First-principles data

| Formula | Space group | Case | Theory | Remark | Result | measured |
|---|---|---|---|---|---|---|
| fluorite UO2 | - | neutral U vacancy, supercell of 24 atoms | r²SCAN | - | total spin moment ms of the cell 10 μB; maximum site-projected spin moment 1.613 μB | - |
| monoclinic Ba2AgCu | P21/m | - | PET-OMAD-S (machine-learned potential) | - | bulk modulus B0 23 GPa | - |
| BaSrAgB2S6 | Cm | - | r²SCAN | - | average distance from Ba to its 14 nearest neighbors 3.480 angstrom; average distance from Sr to its 14 nearest neighbors 3.453 angstrom | - |
| cubic K2MnCl6 | Fm-3m | Se incorporated on the Cl sublattice, site fraction 1/24 | HLE17 | doubtful: the moment doesn't fit the electron count, so bands are partly filled on this k-mesh | total spin moment ms of the cell 14.04 μB; maximum site-projected spin moment 3.518 μB | - |
| cubic Sc4Zr3TiCo8 | Pm-3m | - | GGA-PBEsol | - | transverse elastic wave velocity in the polycrystal 3.030 km/s; Debye temperature ΘD from the average sound velocity 412.5 K | - |
| (11-20)-oriented trigonal KLi2AcBi2 surface | P-3m1 | 4.9 Å thick film | GGA-PBEsol | - | ionization potential 3.38 eV | - |
| orthorhombic WSSe | Pmma | two-dimensional crystal, layer count 1 | HSE06+D3(BJ) | - | ionization potential 5.75 eV | - |
| Sc3Rh4Ga | R-3m | Pt substituting for Rh (8-fold site), 1 in 16 | r²SCAN+SOC | - | mean density of states in a window of roughly ±0.4 eV centred on EF 0.384 states/eV per atom | - |
| orthorhombic Sr2SnP2 | Cmc21 | - | LAK | doubtful | conduction-band effective mass 2.35 mₑ | - |
| cubic ZrCuGa | F-43m | neutral Cu vacancy, supercell of 48 atoms | r²SCAN | - | mean density of states in a window of roughly ±0.4 eV centred on EF 0.361 states/eV per atom | - |
| Ti2AlC | R3m | - | r²SCAN | - | mean density of states in a window of roughly ±0.2 eV centred on EF 0.338 states/eV per atom; ⟨vF⟩ 4.337 10⁵ m/s | - |
| orthorhombic NbRh3Co3Al | Amm2 | - | HSE | - | mean density of states in a window of roughly ±0.4 eV centred on EF 0.477 states/eV per atom | - |
| (100)-oriented orthorhombic TiIr2 surface | Cmmm | 7.7 Å thick film | TM | - | vacuum work function 4.78 eV | - |
| (0001)-oriented hexagonal Nb3Se4 surface | P63/m | 6.9 Å thick film | r²SCAN | - | γ_surf 1.01 J m⁻² | - |
| monoclinic CuAlSeTe | Cc | - | HSE | - | ΔEf -0.65 eV/atom | - |
| monoclinic Fe2Ir | C2/m | - | BEEF-vdW | - | mean density of states in a window of roughly ±0.2 eV centred on EF 0.955 states/eV per atom; degree of spin polarisation around EF -8.42 %; maximum site-projected spin moment 2.701 μB | - |
| Co4AgAl5 | P4/mmm | (110) surface, 4.0 Å film | r²SCAN+rVV10 | - | vacuum work function 4.80 eV | - |
| (11-20)-oriented trigonal BaBePH surface | P3m1 | 6.0 Å thick film | HISS | - | ionization potential 4.20 eV | - |
| tetragonal MgSc2Si2 | P4/mbm | - | GGA-PBEsol | - | mean density of states in a window of roughly ±0.4 eV centred on EF 0.405 states/eV per atom | - |
| Rh2InSn | - | (100) slab, ~9 Å slab cut parallel to {110} of the cubic parent structure, with Ga occupying the outermost In sites | GGA-PBEsol | - | vacuum work function 4.71 eV | - |
| Cr2B | - | (010) slab, thickness: approx. 7 Å | HSEsol | - | calculated band gap 0.00 eV | - |
| monoclinic ordered HgSe0.2Te0.8 | Cm | - | SevenNet-0+D3(BJ) (machine-learned potential) | - | bulk modulus B0 40 GPa | - |
| trigonal ZnS | P3m1 | - | optPBE-vdW | - | calculated largest energy gap near the Fermi level 2.104 eV; calculated highest occupied to lowest unoccupied eigenvalue gap 2.104 eV | ZnS (zincblende, F-43m): band gap 3.7 eV (300 K) |
| Mg2Hf2Ti | I4/mmm | - | GGA-PBEsol | - | ΔEf 0.02 eV/atom | - |
| trigonal Ba3Rh2BiO9 | P-3m1 | neutral interstitial O, supercell of 30 atoms | GGA-PBEsol | doubtful: the moment doesn't fit the electron count, so bands are partly filled on this k-mesh | total spin moment ms of the cell 4.403 μB; maximum site-projected spin moment 0.757 μB | - |
| (100)-oriented monoclinic Rb2AgCl7 surface | C2/m | 10.0 Å thick film | HSE | - | calculated smallest valence-to-conduction band gap at the same k-point 1.854 eV | - |
| rhombohedral In2S2Se | R-3m | two-dimensional crystal, layer count 1 | DFT-LDA | - | electron affinity χ 5.94 eV | - |
| CoAu2CuSn4 | P3m1 | (11-20) surface, 4.1 Å film | HSE | - | calculated band gap 0.00 eV | - |
| (110)-oriented cubic ScPtNiSn surface | F-43m | 4.5 Å thick film | PET-OMat-S (machine-learned potential) | - | γ_surf 0.95 J m⁻² | - |
| Ti2CrIr | P4/mmm | - | HSE | doubtful: it includes the strain energy of another functional's geometry | ΔEf -0.40 eV/atom | - |
| trigonal Mg2CdZn5O8 | P3m1 | neutral Zn vacancy (site 1 of 5), supercell of 64 atoms | GGA-PBEsol | doubtful: the moment doesn't fit the electron count, so bands are partly filled on this k-mesh | calculated largest energy gap near the Fermi level 0.296 eV; calculated highest occupied to lowest unoccupied eigenvalue gap 0.000 eV | - |
| rhombohedral La6Rh2CoAu | R3 | neutral La vacancy (site 1 of 2), 30-atom supercell, referenced to the pure elements | optB86b-vdW | doubtful: it includes the strain energy of another functional's geometry | formation enthalpy 1.41 eV | - |